formula  space group  case  theory  remark  result
Cl<sub>6</sub>InTl  #5  -  BEEF-vdW  -  enthalpy of formation -1.01 eV per atom
Nb3MoRu  Cmcm  (110) surface, 8.7 Å film  GGA-PBEsol  -  density of states within about 0.2 eV of the Fermi energy 0.817 states/eV per atom
PtRh<sub>2</sub>Ru  #139  (100) face, 3.8 Å film  optB86b-vdW  -  electron work function 5.52 eV
CrNa<sub>2</sub>O<sub>4</sub>Sc  #10  -  AK13  -  highest spin moment of any atom 2.955 μB
SSc<sub>4</sub>Se<sub>5</sub>  #12  neutral Sc-site vacancy (VSc) (next to 1 S and 5 Se), 30-atom cell, from the pure elements  r²SCAN+rVV10+SOC  doubtful: it includes the strain energy of another functional's geometry  defect formation enthalpy ΔH<sub>f</sub> 6.55 eV
Al<sub>2</sub>C<sub>5</sub>Si<sub>2</sub>Zr<sub>2</sub>  #166  -  r²SCAN+D3(BJ)  -  density of states within about 0.4 eV of the Fermi energy 0.127 states/eV per atom
RbBr4  P1  Na substituting for Rb (9-fold site), 1 in 6  r2SCAN meta-GGA  -  a-axis length 5.882 Å; lattice parameter b 7.643 Å; unit cell dimension c 8.704 Å; average distance from the impurity site to the 9 nearest atoms 3.385 Å; change in cell volume per atom -1.442 %
vanadyl dibromide (VOBr<sub>2</sub>)  #71  free-standing 2D crystal, 3 layers  PBEsol+DMFT  -  largest lasting magnetic moment of any d shell in the paramagnetic regime 1.079 μB; largest instantaneous d-electron local moment 1.691 μB
titanium(II) bromide (TiBr<sub>2</sub>)  #12  free-standing 2D crystal, 2 layers  HSE06+D3  -  computed E<sub>g</sub>^dir 0.720 eV
C<sub>2</sub>Ge<sub>2</sub>Nb<sub>3</sub>Ti  #156  (11-20) face, 4.7 Å film  r2SCAN meta-GGA  -  electron work function 3.83 eV
MgAl2O4 spinel  Fd-3m  Pb substituting for Mg, 1 in 8  HSE06 hybrid DFT  -  a-axis length 8.161 Å; average distance from the impurity site to the 4 nearest atoms 2.203 Å; change in cell volume per atom 3.103 %
ZrTeS4  -  Sb substituting for Te in a sheet, 1 in 6  WC  -  electron work function 6.00 eV
Co2GaAl  Fm-3m  (110) surface, 4.0 Å film  MVS  -  total magnetic moment per atom 0.68 μB per atom
Au<sub>2</sub>SbSn  #160  (11-20) face, 4.1 Å film  vdW-DF-cx  -  density of states within about 0.2 eV of the Fermi energy 0.469 states/eV per atom
TiV<sub>5</sub>W<sub>6</sub>  #71  (001) face, 19.5 Å film  GGA-PBEsol  -  surface energy σ 3.15 J/m2
Al<sub>2</sub>SeTeZr<sub>2</sub>  #99  -  BLYP  doubtful: it includes the strain energy of another functional's geometry  excess enthalpy over a mechanical mixture of P4/nmm AlZrTe and P4/nmm AlZrSe 4.169 meV per atom